Relaxed structures from a DFT study of the aqueous oxidation of the Si-H bond of Si(OSiH3)3-H (a cluster model of silicon's native oxide) by Cl2; 3 further explicit waters, one-step oxidation

They can include metastable forms and fragments. Learned potentials proposed many of the starting structures.

The reactants' complex (2 Cl, 16 H, 6 O and 4 Si atoms, singlet), relaxed in B3LYP-D4 in a continuum of water:
28
pbc="F F F"
Si 1.746 3.076 -0.214
O 0.401 2.276 -0.735
Si -0.886 1.326 -0.518
O -0.744 -0.005 -1.46
Si -0.032 -0.528 -2.871
O -0.939 0.815 1.035
Si -1.984 0.63 2.317
H -2.12 2.045 -0.853
Cl 2.797 -0.459 -0.397
Cl 3.948 -0.268 -2.127
O 0.393 -3.13 1.298
O -1.86 -2.251 0.012
O 1.491 -0.675 1.629
H 2.845 2.825 -1.171
H 1.441 4.525 -0.171
H 2.119 2.603 1.139
H 0.619 -1.826 -2.598
H -1.095 -0.7 -3.887
H 0.954 0.473 -3.329
H -3.375 0.586 1.811
H -1.634 -0.633 2.999
H -1.812 1.775 3.239
H -2.246 -2.873 -0.623
H -0.451 -2.883 0.844
H -1.538 -1.505 -0.531
H 0.12 -3.526 2.14
H 1.12 -1.594 1.544
H 0.721 -0.095 1.48

The products' complex (2 Cl, 16 H, 6 O and 4 Si atoms, singlet), relaxed in B3LYP-D4 in a continuum of water:
28
pbc="F F F"
Si 2.791 0.696 0.109
O 1.185 0.207 0.249
Si -0.22 0.774 -0.4
O -0.905 -0.362 -1.298
Si -0.793 -1.639 -2.345
O 0.141 2.115 -1.208
Si 0.049 3.143 -2.5
H 1.009 -1.155 1.241
Cl -1.567 -3.327 0.894
Cl -0.156 -0.84 4.402
O -2.303 -0.805 2.316
O -1.296 1.079 0.805
O 0.874 -1.94 1.849
H 3.171 0.692 -1.321
H 2.935 2.051 0.682
H 3.576 -0.294 0.874
H -0.482 -1.101 -3.691
H 0.29 -2.549 -1.914
H -2.097 -2.331 -2.373
H 1.422 3.588 -2.824
H -0.547 2.427 -3.651
H -0.791 4.301 -2.124
H -2.155 -1.682 1.814
H -1.994 -0.061 1.7
H -1.647 -0.801 3.097
H -1.161 1.856 1.373
H 0.081 -2.478 1.482
H 0.59 -1.566 2.761
